First-principles data

We ran PBE0-D3(BJ)/SMD//B3LYP-D4 on the aqueous cleavage of the Ti-N bond of Ti(OOH)(OH)2-NHTi(OH)3 (a cluster model of titanium nitride in peroxide) by HCl (3 further explicit waters, etchant at 1 mol/L, its parts already together, an alternative to the lowest path found, a path on which the metal first binds the new group) (remark: this method missed its lab check; rough, as a constrained structure stands in for a saddle; the metal has fewer neighbors than in many solids, so may react far more easily than its film; the metal may hold too few waters; ωB97M-V's barriers on metals are below measured ones; forms with a further bridge, which can be much lower, were left out) and found that its effective activation Gibbs energy at 25 °C (maximum rise above the lowest preceding minimum, reactants included) is 69.3 kJ/mol.
We ran BEEF-vdW on rev-vdW-DF2 geometries on an ordered monolayer of the thiol C10H5F17S (R-SH → RS* + H*, R = 1H,1H,2H,2H-perfluorodecyl, H* on a surface anion) on bare hexagonal La2O3(0001) (2.99 molecules per nm², 2 per cell) (remark: not checked against measurements; includes a rearrangement of the surface) and found that its per-molecule reaction energy ΔE_r (from the uncoated surface and gaseous reactant, ΔE_r < 0 favorable) is -1.61 eV.
We ran HSE06 hybrid DFT on Li on Ga's site next to Mn on Ga's site in wurtzite GaN (space group P63mc) (charge 0, spin 1, about Cs symmetry, nucleus: Ga with 4 N at 1.93 to 2.02 Å, 3.19 Å from the atom with the most spin) (remark: the isotropic part lacks core polarization) and found that its ⁶⁹Ga A-tensor eigenvalue of least magnitude is 22.9 MHz, its intermediate-magnitude principal value of the ⁶⁹Ga hyperfine tensor is 22.9 MHz and its ⁶⁹Ga A-tensor eigenvalue of largest magnitude is 26.7 MHz.
We ran r2SCAN meta-GGA on the In-N pair (In_Sn–N_O) in alpha-tin(II) oxide (Cs geometry, charge q = -1) and found that its average distance between the defect N atom and 3 neighboring Sn atoms is 2.151 Å and its net integrated spin magnetization is 1 Bohr magnetons.
When an O atom (neighbours Ga at 1.80 Å (which has 4 O), Ga at 1.83 Å (4 O); 2.56 Å from the defect) at interstitial H (charge -1; as H on metal; nearest metals Ga at 1.7 Å, Zn at 1.9 Å, Ga at 2.5 Å, Ga at 2.6 Å and Ga at 3.2 Å) in amorphous multicomponent oxide with In, Ga and Zn cations in a mole ratio of 1:4:1 is calculated with r2SCAN meta-GGA (remark: such values missed their lab check; a learned potential made the glass; usually not the lowest form at this charge), the oxygen-17 quadrupolar coupling C_Q is -6.26 MHz and the quadrupolar asymmetry parameter η_Q is 0.41.
When B1-phase AlN with Be occupying 25% and Sn occupying 25% of cation sites (zero external stress, random alloy modelled by one Al24Be12Sn12N48 SQS) is calculated with DFT (PBEsol) (remark: the same calculation in HSE06 missed its lab check), the computed band gap (counting any defect levels) is 2.20 eV.
We ran r2SCAN+rVV10 on a short-circuited Ru(0001)/ZrO2(111)/Ru(0001) capacitor with a polar Pca2_1 film (6 cation planes thick, hcp Ru strained to fit the film, abrupt single-domain model, polarization counted from cubic fluorite, with 1 O added for each outermost cation at its top interface, polarized away from the top interface, at the interface that the polarization points away from) (remark: not checked against measurements; the film reconstructed here) and found that its interfacial O–Ru contact density (O in the film, Ru in the electrode) is 32.8 per nm², its length of the shortest contact between oxygen in the film and ruthenium in the electrode is 2.00 Å, its mean contact distance d(O_film–Ru_electrode) is 2.04 Å, its interfacial Zr–Ru contact density (Zr in the film, Ru in the electrode) is 8.8 per nm², its length of the shortest contact between zirconium in the film and ruthenium in the electrode is 3.60 Å and its mean contact distance d(Zr_film–Ru_electrode) is 3.74 Å.
We ran r2SCAN+rVV10//rev-vdW-DF2 on the elementary step Ir(MeNC(Me)NMe)(CO)2* → Ir(CH3NC(CH3)NCH2)(CO)2* + H* on an B-precovered (23.6 nm⁻²) Ir(111) slab (1.61 nm² cell, Me-amd: N,N'-dimethylacetamidinate) (remark: the same calculation in rev-vdW-DF2 missed its lab check on clean surfaces' barriers; the surface itself rearranges; the layer rearranges into a higher form than its reference, and a lower one may exist; the search may have missed a lower arrangement of the layer; the barrier may be too low, as DFT didn't follow the whole path; the clean surface's cell may differ in width) and found that its ΔE_TS relative to the clean surface (gas-phase reference for both) is 1.02 eV.
When H2* on Si-terminated tetragonal WSi2(112) with Cl* preadsorbed at 9.6 nm⁻² (supercell area of 1.24 nm²) is calculated with r2SCAN+rVV10//rev-vdW-DF2 (remark: the same calculation in rev-vdW-DF2 missed its lab check on clean surfaces; a stray imaginary mode, so a lower structure may lie near; the surface itself rearranges; the layer rearranges into a lower form than its reference; the search may have missed a lower arrangement of the layer; may include a further rebuilding of the surface), the E_ad (negative = bound) is -0.03 eV and the adsorption energy penalty vs. the clean surface (positive = weaker binding) is 0.02 eV.
When the nearest metal to an H on metal at an O vacancy holding one H (charge +1) in amorphous Ga2O3 is calculated with LAK ΔSCF on r2SCAN geometries (remark: not checked against measurements; a learned potential made the glass; without the cell's charged background, about 0.2 eV higher per unit of positive charge; some sites include a lasting rearrangement of the glass), the average Ga 2p chemical shift at 24 gallium sites from the mean gallium binding energy in the defect-free film is 0.16 eV, the lowest Ga 2p chemical shift from the mean gallium binding energy in the defect-free film (24 sites where the atom is gallium) is -0.30 eV, the Ga 2p binding energy minus its mean over Ga atoms in the defect-free film, highest of 24 sites where the atom in question is Ga is 0.66 eV, the ΔBE(Ga 2p) vs. the defect-free film's Ga mean, avg. of the 14 sites bonded to 3 O + 1 H is 0.11 eV and the ΔBE(Ga 2p) vs. the defect-free film's Ga mean, avg. of the 10 sites bonded to 4 O + 1 H is 0.23 eV.
When the gas-phase oxidative addition WCp2 + N2H4 → W(NH2)2Cp2 is calculated with ωB97X-D3(BJ), the interatomic distance across the former N–N bond in the product is 2.57 Å, the MBO(N···N) in the product, broken bond is 0.00, the length of the new tungsten–nitrogen bond in the reaction product is 2.07 Å, the Mayer bond order of the product's new tungsten–nitrogen bond is 1.03 and the Hirshfeld charge at the W center of the product is 0.41 e.
When Mo hopping between interstitial positions in zircon-type ZrSiO4 (path: the lowest for long-range travel along one line, charge +2) is calculated with DFT (PBEsol) (remark: the supercell may bias an open shell's anisotropy; not checked against measurements), the minimum eigenvalue of ΔP_ij = P_ij(saddle) − ⟨P_ij(ground state)⟩, averaged over orientations, P being the elastic dipole tensor (positive for expansion) is -4.2 eV, the middle eigenvalue of ΔP = P_saddle − ⟨P_ground state⟩, with ⟨ ⟩ the average over orientations (positive for lattice expansion) is 3.2 eV and the highest principal value of the activation elastic dipole tensor (saddle point minus orientation-averaged ground state, positive for expansion) is 8.1 eV.
We ran DD-PBE0 on HSE06 geometries on the Hf-O pair (Hf_Al–O_N) in aluminium nitride (charge +1, spin 1/2, about C1 symmetry, nucleus: Hf with 3 N at 1.99 to 2.10 Å and 1 O at 2.13 Å, part of the defect and with the most spin) (remark: hardly checked against measurements for such a metal; the orbital term is left out, and may be large; the isotropic part lacks core polarization) and found that its A_iso(¹⁷⁷Hf) is 186 MHz and its ¹⁷⁷Hf anisotropic hyperfine parameter b (A∥ = a + 2b) is 26.7 MHz.
We ran r2SCAN meta-GGA on Te-substituted AlAs (F-43m, 1.56% Te occupancy on the As site, 3.4×10²⁰ cm⁻³) (neutral dopants in a periodic supercell, undoped r2SCAN lattice parameters, without SOC) (remark: not checked against measurements) and found that its folding-corrected band slope dE/dk at the Fermi surface relative to the undoped band's is 1, its band-unfolding weight on the Fermi surface is 97 %, its contribution of tellurium orbitals to the band on the Fermi surface (FS) is 1.8 % and its projection of the pristine host band onto the atom the dopant replaces, at the Fermi surface is 0.7 %.
We ran LAK with a full core hole on r2SCAN geometries on an O atom (neighbours Zn at 2.00 Å (which has 4 O), Zn at 2.00 Å (5 O), In at 2.08 Å (5 O), Ga at 2.15 Å (5 O)) in amorphous multicomponent oxide with In, Ga and Zn cations in a mole ratio of 1:1:4 (pristine, quenched model 6, 1 eV broadening, energies calibrated against the measured ZnO peak) (remark: such values missed their lab check; a learned potential made the glass) and found that its O K-edge absorption onset at a cross section of 0.25 Mb is 531.66 eV, its normalized first moment of the O K-edge XAS spectrum over 528–548 eV is 538.69 eV, its location of the 1st of 2 maxima in the O K-edge absorption cross-section is 533.7 eV and its energy of the 2nd of 2 maxima in the oxygen K-edge X-ray absorption spectrum is 539.2 eV.
We ran HSE06 on r2SCAN geometries on an In atom (bonded to 4 O; to 5 O without the defect; 3.61 Å from the defect) at an O vacancy holding one H (charge -1; as H on metal; the missing O was bonded to 3 In; nearest metals In at 1.7 Å, In at 1.9 Å, In at 2.2 Å, In at 3.3 Å and In at 3.7 Å) in amorphous In2O3 (a-In2O3) (remark: such values missed their lab check, which had only other elements; a learned potential made the glass; the structure isn't a minimum in HSE06; it may ionize in a larger cell; metals trap two of the electrons, and in HSE06 such forms are almost never as stable as charge +1) and found that its C_Q(¹¹⁵In) is -346 MHz.
When the reaction O-Ta(NtBu)(NEtMe)2* + H2O → O-Ta(NtBu)(NEtMe)(OH)* + HNEtMe (co-reactant's ligand exchange; following O-H* + Ta(NtBu)(NEtMe)3 → O-Ta(NtBu)(NEtMe)2* + HNEtMe; the grafted Ta is bonded to one O of the surface) on OH-terminated α-cristobalite SiO2(101) with 4.9 OH nm⁻² as single silanols (cell area 1.63 nm²) is calculated with HSE06-D3(BJ)//r2SCAN+rVV10 (remark: r2SCAN+rVV10 missed its lab check on barriers; a higher saddle may lie on the way; a lower path may exist; the path ends above the lowest product, and the step's own rise may be far lower; the reference surface relaxed to a lower form), the effective activation barrier E_eff (maximum height of any state above any preceding state, desorption included) is 0.92 eV.
When an O atom (bonded to 1 Ga and 3 Zn; 3.35 Å from the defect) at an O vacancy (charge +2; the missing O was bonded to 1 In and 3 Zn; nearest metals Zn at 2.0 Å, Zn at 2.0 Å, In at 2.4 Å, Zn at 2.5 Å and Zn at 2.9 Å) in amorphous multicomponent oxide with In, Ga and Zn cations in a mole ratio of 1:3:6 is calculated with r2SCAN meta-GGA (remark: such values missed their lab check; a learned potential made the glass), the oxygen-17 quadrupolar coupling C_Q is 1.23 MHz and the quadrupolar asymmetry parameter η_Q is 0.79.
When the F-P pair (F_O–P_Si) in zircon-type hafnium(IV) silicate (charge +1, spin 1/2, about Cs symmetry, nucleus: F with 2 Hf at 2.08 to 2.22 Å and 1 O at 2.38 Å, part of the defect, 2.62 Å from the atom with the most spin) is calculated with HSE06 hybrid DFT (remark: this charge is never the stable one; in a test radical the isotropic part was over 25% off the all-electron value), the ¹⁹F isotropic hyperfine interaction A_iso is 0.24 MHz and the anisotropic hf coupling A_aniso of ¹⁹F (A∥ = A_iso + 2A_aniso) is 2.10 MHz.
We ran harmonic transition-state theory on r2SCAN+rVV10//rev-vdW-DF2 on the reaction Ru(chd)(CO)3* → Ru(chd)(CO)2* + CO* on Ru(10-11) (chd: 1,3-cyclohexadiene) (remark: the same calculation in rev-vdW-DF2 missed its lab check on barriers; no saddle, as the path falls straight to the products) and found that its log10 of the forward rate constant in s⁻¹ at 200 °C is 9.6, its log10 of the forward rate constant in s⁻¹ at 300 °C is 10.2, its log10 of the forward rate constant in s⁻¹ at 400 °C is 10.6, its log10 of the backward rate constant in site⁻¹ s⁻¹ at 300 °C and unit coverages is 5.8 and its log10 of the reactive uptake coefficient per gas-surface collision at T = 300 °C is 0.0.
We ran PBE0-D3(BJ)/SMD//B3LYP-D4 on the aqueous cleavage of the Si-O bond of Si(OH)2-O in the ring Si(OH)2O(SiH2O)3 (a cluster model of SiO2) by HO2⁻ (keeping its O-O bond) (microsolvated by 3 extra waters, 1 mol/L etchant, associative route) (remark: this method missed its lab check; the change with temperature is unreliable) and found that its log10 of the Eyring rate constant per bond (s⁻¹) at 80 °C and 1 M etchant is 3.4.
We ran harmonic transition-state theory on optB88-vdW//rev-vdW-DF2 on H transfer to the surface (Si3H8* → SiH3SiH2SiH2* + H*) on the Si-terminated (112) slab of tetragonal MoSi2 with a preadsorbed Br layer of 6.5 atoms nm⁻² (supercell area of 1.24 nm²) (remark: the same calculation in rev-vdW-DF2 missed its lab check on clean surfaces' barriers; the surface itself rearranges; the layer has a lower arrangement that the search missed; the layer rearranges into a higher form than its reference, and a lower one may exist) and found that its log10 of the forward rate constant in s⁻¹ at 200 °C is -0.2, its log10 of the forward rate constant in s⁻¹ at 300 °C is 1.8 and its log10 of the forward rate constant in s⁻¹ at 400 °C is 3.2.
We ran LAK ΔSCF on r2SCAN geometries on a Ga atom (with a share of the trapped electrons; neighbours O at 1.87, 1.89 and 2.07 Å; nearest metal Ga at 2.54 Å; 4.54 Å from the defect) at interstitial H (charge -1; as a hydroxyl; nearest metals Ga at 2.4 Å, Ga at 2.6 Å, Zn at 2.7 Å, Ga at 2.8 Å and Ga at 2.8 Å) in amorphous Ga-Zn oxide (Ga:Zn = 1:1) (remark: not checked against measurements; a learned potential made the glass; metals trap two of the electrons; without the cell's charged background, about 0.2 eV higher per unit of positive charge) and found that its ΔE_B(Ga 2p) with respect to the pristine-film Ga average is -0.31 eV.
When a substrate-free TiO2 film (tetragonal rutile, P42/mnm) with (001) orientation and 10 layers of cations (2×2 surface unit cell, area 84 Å², HF adsorbed on both sides, 8 on each) is calculated with PBEsol on r2SCAN+rVV10 geometries (remark: not checked against measurements; these methods wrongly put other TiO2 phases below rutile), the total energy referenced to the bulk P42/mnm rutile phase and isolated HF molecules (T = 0 K) is -266.4 meV per cation.
We ran r2SCAN+rVV10 on a regular As-As bond near the Al2O3/As-terminated In0.5Ga0.5As(001) interface (1.2 Å into the In0.5Ga0.5As from interface 2, the lower As-terminated (001) face of In0.5Ga0.5As against Al2O3, total charge 0, reaction: among the atoms of As-As + HF, a step that breaks As-H, As-As and Al-F and forms As-As, As-H, Al-O, Al-F, O-Al and Al-F) (remark: one path at one site in one model; not checked against measurements) and found that its ΔE_rxn is -0.96 eV.
We ran rev-vdW-DF2 on the reaction Hacac* → acac* + H* on Al/Ru-terminated RuAl(110) (Hacac: acetylacetone (enol), acac: acetylacetonate) and found that its O-H separation at the saddle point for the dissociating bond is 1.30 Å, its magnitude of the TS imaginary frequency with the slab atoms held fixed is 1183 cm-1, its net Bader charge of the adsorbate at the transition state is -1.43 e and its zero-point energy correction to the forward activation energy is -0.18 eV.
When the P21/c monoclinic phase of ZrO2 with Si dopants on 3.12% of cation sites and Ti co-dopants on 3.12% (zero external stress, random alloy modelled by one Zr30SiTiO64 SQS) is calculated with HSE06 hybrid DFT (remark: not checked against measurements), the orientationally averaged ε_∞ is 4.49.
We ran r2SCAN meta-GGA on an O atom (bonded to 2 Ga and 2 Zn; to 1 Ga and 2 Zn without the defect; 2.50 Å from the defect) at an O vacancy (charge 0; the missing O was bonded to 2 Ga and 1 Zn; nearest metals Zn at 1.5 Å, Ga at 1.9 Å, Ga at 2.4 Å, Zn at 3.2 Å and Zn at 3.4 Å) in Ga-Zn-O in the amorphous phase (Ga:Zn at. ratio 1:2) (remark: not checked against measurements; a learned potential made the glass; with the core hole its sign may differ) and found that its ΔE_B(O 1s, initial state) with respect to the pristine-film O average is 0.32 eV and its O 1s binding energy shift without final-state effects, relative to the same atom in the absence of the defect is 0.35 eV.
We ran r2SCAN+rVV10 on the reaction Si-O + CH3OH → Si-OCH3 + H-O of one molecule with one Si-O bond in organosilica glass (SiCOH) with equimolar CH3 and Si (model composition Si22C22O33H66) (Si–O site (1.63 Å, chosen for a low product energy), molecule absent: attacked Si bonded to 4 O, leaving O to 2 Si, angle 128° relative to the bond) (remark: the glass is a bond-switching model) and found that its Bader effective charge of the Si being attacked is 3.26 e and its Bader charge on the leaving O atom is -1.64 e.
When Mo(CH3C(CH2)(CH3)N)((CH3)3CN) adsorbed on Si-terminated Mo5Si3(110) is calculated with r2SCAN+rVV10//rev-vdW-DF2 (remark: the same calculation in rev-vdW-DF2 missed its lab check), the formation energy taking Mo(s), CH4(g), NH3(g) and H2(g) as the reference states is 4.88 eV.
When an O atom (bonded to 1 In and 3 Zn; 3.23 Å from the defect) at an O vacancy with one H 2.3 Å away (charge -1; as H on metal; the missing O was bonded to 1 In and 3 Zn; the metals nearest to the vacant site are In at 1.9 Å, Zn at 2.0 Å, Zn at 2.2 Å, Zn at 2.2 Å and In at 3.0 Å) in amorphous In-Zn oxide (In:Zn = 1:1) is calculated with HSE06 on r2SCAN geometries (remark: such values missed their lab check; a learned potential made the glass; it may ionize in a larger cell; metals trap two of the electrons, and in HSE06 such forms are almost never as stable as charge +1), the oxygen-17 quadrupolar coupling C_Q is 2.54 MHz.
We ran harmonic transition-state theory on optB88-vdW//rev-vdW-DF2 on dissociation of adsorbed Al(dmap)(CH3)2 into adsorbed Al(CH3)2 and adsorbed dmap on Al-terminated Ni2Al3(10-11) (dmap: 1-dimethylamino-2-propoxide) (remark: the same calculation in rev-vdW-DF2 missed its lab check on barriers; the barrier may be too low, as DFT didn't follow the whole path; DFT didn't follow the whole path) and found that its log10 of the forward rate constant in s⁻¹ at 200 °C is 7.3, its log10 of the forward rate constant in s⁻¹ at 300 °C is 8.2, its log10 of the forward rate constant in s⁻¹ at 400 °C is 8.9, its log10 of the backward rate constant in site⁻¹ s⁻¹ at 300 °C and unit coverages is 5.9 and its log10 of the reactive uptake coefficient per gas-surface collision at T = 300 °C is 0.0.